First-principles data

C6H14F2N2O10Sn2 (P-1), at 1 GPa by rVV10 (remark: doubtful) → mean electron mass 3.00 m_e
Mn₃Pt₁₂Sc (No. 123) by MACE-MPA-0 (machine-learned potential) (remark: without LO-TO splitting) → top optical phonon 238 cm-1
AlNaSe₂ (No. 164) by DFT-LDA → hole mass (harmonic mean over directions) 0.512 m_e, shear modulus (Hill average) 33.44 GPa, Young's modulus (Hill average) 83.39 GPa, elastic constant C11 119.7 GPa, elastic constant C12 39.46 GPa
AlFN (No. 12) by optB86b-vdW (remark: doubtful) → mean electron mass 0.66 m_e
FeSe₂Tl (No. 12) by PBEsol+DMFT (remark: not the ground state) → largest lasting moment of a d shell in the paramagnet 1.057 μB, largest instantaneous moment of a d shell 2.091 μB, mass enhancement of the quasiparticles 2.047
Cd₂S₂SeTeZn₂ (No. 5) by HSE06 hybrid DFT → median energy of the optical transitions 6.197 eV
AgAl₃NiRh (No. 38) by vdW-DF → density of states within about 0.2 eV of the Fermi level 0.357 states/eV per atom
AsBrC (No. 160) by HSE06+D3 → mean electron mass 1.16 m_e
SrPtH4 (Immm) by GGA-PBEsol → energy of formation -0.56 eV/atom
Nb₃Si₂Sn₂Ti (No. 164), P-3m1 ordering, 5% unlike pairs by HSE06 hybrid DFT → calculated band gap 0.00 eV
Co₃CrSb₄ (No. 164), spiral magnetic structure, 120° turn angle by GGA-PBEsol → mean distance to the nearest neighbour 2.557 Å
MoNb₂Ti (No. 123), +0.5% uniaxial deformation along [001] by r2SCAN meta-GGA → volume 17.1 Å³/atom